Computed values

r2SCAN+rVV10 predicts that P63/mmc BN(0001) on P3121 Se(10-10) has a work of separation (WoS) of 0.27 J/m2, a minimum distance across the interface d_min of 3.45 Å and an interfacial dipole of -0.14 eV. r2SCAN+rVV10 predicts that P21/c La2SiO5(100) on Pnma SrGd2O4(001) has a work of separation (WoS) of 1.11 J/m2, a minimum distance across the interface d_min of 2.27 Å and an interfacial dipole of -1.04 eV. r2SCAN+rVV10 gives orthorhombic ZrPtGe (001)/rock-salt CdO (100) (remark: this method failed a lab check: work of separation) a work of separation (WoS) of 1.91 J/m2. r2SCAN+rVV10 predicts that Mo(110) on TaB(101) (CrB structure) has an interfacial cleavage energy of 4.65 J/m2, a work of adhesion (limited to the metal's work of cohesion) of 4.65 J/m2, a Young contact angle θ_Y of 68 ° and an interfacial spacing d of 1.85 Å. r2SCAN+rVV10 gives Pb (001) on WB (112) an interfacial cleavage energy of 1.53 J/m2, a work of adhesion (limited to the metal's work of cohesion) of 0.93 J/m2, a Young contact angle θ_Y of 0 ° and an interfacial spacing d of 2.26 Å. r2SCAN+rVV10 predicts that Nb (110) on Y-terminated YB2 (0001) (remark: this method failed its lab check) has an interfacial cleavage energy of 2.90 J/m2, a work of adhesion (limited to the metal's work of cohesion) of 2.90 J/m2 and a Young contact angle θ_Y of 80 °. r2SCAN+rVV10 gives tetragonal InGaP2 (100) [zincblende (110)]/orthorhombic GeSe (001) a work of separation (WoS) of 0.72 J/m2, a minimum distance across the interface d_min of 2.36 Å and an interfacial dipole of 0.46 eV. r2SCAN+rVV10 predicts that Fm-3m Au(100) on P21/m Bi2In4S9(100) (remark: this method failed a lab check: work of separation) has a work of separation (WoS) of 0.61 J/m2. r2SCAN+rVV10 predicts that I41/a BaWO4(001) on Pnma LaYO3(100) has a work of separation (WoS) of 0.97 J/m2, a minimum distance across the interface d_min of 2.39 Å and an interfacial dipole of 0.05 eV. r2SCAN+rVV10 predicts that P42/mnm MgH2(100) on Imma MgB7(011) has a work of separation (WoS) of 2.05 J/m2, a minimum distance across the interface d_min of 1.23 Å and an interfacial dipole of -0.89 eV. r2SCAN+rVV10 predicts that fluorite-type NiSi2 (111)/CaFe2O4-type SrIn2O4 (100) (remark: this method failed a lab check: work of separation) has a work of separation (WoS) of 2.26 J/m2. r2SCAN+rVV10 predicts that tetragonal TiAl (110)/hexagonal AlB2 (10-11) has a work of separation (WoS) of 2.91 J/m2, a minimum distance across the interface d_min of 2.17 Å and a contact potential difference (CPD) of -0.28 eV. r2SCAN+rVV10 predicts that Pbcn MgTe2O5(110) on Pnnm FeAs2(010) has a work of separation (WoS) of 0.72 J/m2, a minimum distance across the interface d_min of 2.02 Å and an interfacial dipole of 0.14 eV. r2SCAN+rVV10 gives Ag (111) on baddeleyite-structured HfO2 (001) (remark: this method failed a lab check: a work of adhesion's change between two substrates) an interfacial cleavage energy of 0.80 J/m2, a work of adhesion (limited to the metal's work of cohesion) of 0.80 J/m2 and a Young contact angle θ_Y of 111 °. r2SCAN+rVV10 predicts that orthorhombic PtSi (101)/orthorhombic FeAl6 (001) has a work of separation (WoS) of 2.75 J/m2, a minimum distance across the interface d_min of 2.40 Å and a contact potential difference (CPD) of 0.43 eV. r2SCAN+rVV10 gives trigonal PtSe2 (0001)/α-Ta (110) a work of separation (WoS) of 2.24 J/m2, a minimum distance across the interface d_min of 2.55 Å and a contact potential difference (CPD) of 0.00 eV.